We ran r²SCAN on Zn_i^{×} in monoclinic ZnVF5 (#15) (28-atom supercell) and found that its net spin magnetization integrated over the cell is 10 μ_B and its largest local magnetic moment (spin contribution) is 2.089 μ_B. We ran GGA-PBEsol on K_Sr (10-fold site) in tetragonal Sr3AlO4F (#140) (on 1 of 12 sublattice sites) (remark: doubtful: the moment doesn't fit the electron count, so bands are partly filled on this k-mesh) and found that its net spin magnetization integrated over the cell is 0.553 μ_B and its largest local magnetic moment (spin contribution) is 0.044 μ_B. We ran mBJ on V_H^{×} (site 1 of 3) in tetragonal SrMg2H6 (#123) (72-atom supercell) and found that its net spin magnetization integrated over the cell is 1 μ_B and its largest local magnetic moment (spin contribution) is 0.028 μ_B. When Ag_Hg (next to 4 S) in trigonal Hg3Zn5S3Se5 (#156) (on 1 of 9 sublattice sites) is calculated with PBEsol+D3(BJ) (remark: doubtful), the net spin magnetization integrated over the cell is 0.218 μ_B and the largest local magnetic moment (spin contribution) is 0.028 μ_B. We ran HSE on Zn substituting for In in a sheet of InGeS3 (1 in 8) and found that its net spin magnetization integrated over the cell is 1 μ_B and its largest local magnetic moment (spin contribution) is 0.061 μ_B. When P substituting for O (next to 5 Li and 1 U) in Li4UO5 (I4/m) (1 in 20) is calculated with GGA-PBEsol, the net spin magnetization integrated over the cell is 1 μ_B and the largest local magnetic moment (spin contribution) is 0.341 μ_B. We ran r²SCAN on Al substituting for Mo (site 4 of 4) in Mo4Se3Te5 (Pm) (25% Al) (remark: doubtful: the moment doesn't fit the electron count, so bands are partly filled on this k-mesh) and found that its net spin magnetization integrated over the cell is 1.428 μ_B and its largest local magnetic moment (spin contribution) is 1.154 μ_B. When S_Cl in cubic Fr2SiCl6 (#225) (on 1 of 24 sublattice sites) is calculated with r²SCAN, the net spin magnetization integrated over the cell is 1 μ_B and the largest local magnetic moment (spin contribution) is 0.533 μ_B. When Te_Ta in trirutile Ta2VO6 (dopant: Te, 12.5%) is calculated with GGA-PBEsol (remark: not the ground state), the net spin magnetization integrated over the cell is 11 μ_B and the largest local magnetic moment (spin contribution) is 1.881 μ_B. When Co_Ge in ilmenite-type zinc metagermanate (on 1 of 8 sublattice sites) is calculated with optB86b-vdW+U, the net spin magnetization integrated over the cell is 5.001 μ_B and the largest local magnetic moment (spin contribution) is 3.251 μ_B. We ran r²SCAN on Sr substituting for K (10-fold site) in K5PdO2Br (P4/mmm) (1 in 20) (remark: doubtful) and found that its net spin magnetization integrated over the cell is 0.489 μ_B and its largest local magnetic moment (spin contribution) is 0.012 μ_B. We ran GGA-PBEsol on C_O (site 2 of 8) in beta-bismuth tantalate (dopant: C, 6.25%) and found that its net spin magnetization integrated over the cell is 2 μ_B. We ran GGA-PBEsol on Li_i^{×} in monoclinic La2NiGeO6 (#12) (30-atom supercell) (remark: not the ground state) and found that its net spin magnetization integrated over the cell is 5 μ_B and its largest local magnetic moment (spin contribution) is 1.372 μ_B. We ran r²SCAN on V_S^{×} (site 1 of 3) in rhombohedral HgZn3S3Te (#160) (32-atom supercell) (remark: doubtful: the moment doesn't fit the electron count, so bands are partly filled on this k-mesh) and found that its net spin magnetization integrated over the cell is 1.343 μ_B and its largest local magnetic moment (spin contribution) is 0.100 μ_B. We ran LDA on V_Al^{×} (site 2 of 2) in tetragonal ordered Ga0.25Al0.75N (#115) (32-atom supercell) and found that its net spin magnetization integrated over the cell is 0.936 μ_B and its largest local magnetic moment (spin contribution) is 0.158 μ_B. When Fe_Co in orthorhombic cobalt phosphosulfide (#29) (on 1 of 8 sublattice sites) is calculated with r²SCAN, the net spin magnetization integrated over the cell is 1 μ_B and the largest local magnetic moment (spin contribution) is 1.191 μ_B. We ran TASK on As_S (site 2 of 2) in rhombohedral Sc3InS6 (#146) (dopant: As, 4.17%) and found that its net spin magnetization integrated over the cell is 1 μ_B and its largest local magnetic moment (spin contribution) is 0.391 μ_B. We ran r2SCAN+rVV10 on Ti_V in tetragonal K3VO8 (#121) (on 1 of 4 sublattice sites) and found that its net spin magnetization integrated over the cell is 1 μ_B and its largest local magnetic moment (spin contribution) is 0.117 μ_B. We ran HSE on vanadium on the Zn site in B1 zinc oxide (dopant: V, 12.5%) and found that its net spin magnetization integrated over the cell is 3 μ_B and its largest local magnetic moment (spin contribution) is 2.442 μ_B. We ran GGA-PBEsol on O_N (4-fold site) in beta-sodium azide (on 1 of 39 sublattice sites) and found that its net spin magnetization integrated over the cell is 1 μ_B and its largest local magnetic moment (spin contribution) is 0.235 μ_B. When W_Ti in ilmenite nickel titanate (on 1 of 8 sublattice sites) is calculated with r2SCAN+rVV10 (remark: not the ground state; doubtful), the net spin magnetization integrated over the cell is 14 μ_B and the largest local magnetic moment (spin contribution) is 1.647 μ_B. We ran r2SCAN+D3(BJ) on O_As (site 2 of 3) in rhombohedral In6PAs5 (#146) (on 1 of 20 sublattice sites) (remark: doubtful) and found that its net spin magnetization integrated over the cell is 0.500 μ_B and its largest local magnetic moment (spin contribution) is 0.016 μ_B. When a neutral Sb vacancy in Ga2Al2P3Sb (P3m1) (32-atom cell) is calculated with ωB97X (remark: doubtful), the net spin magnetization integrated over the cell is 0.500 μ_B and the largest local magnetic moment (spin contribution) is 0.116 μ_B. When Si_Al (site 1 of 2) in trigonal In4Al2P3As3 (#156) (on 1 of 8 sublattice sites) is calculated with MGGAC (remark: doubtful: the moment doesn't fit the electron count, so bands are partly filled on this k-mesh), the net spin magnetization integrated over the cell is 0.753 μ_B and the largest local magnetic moment (spin contribution) is 0.120 μ_B.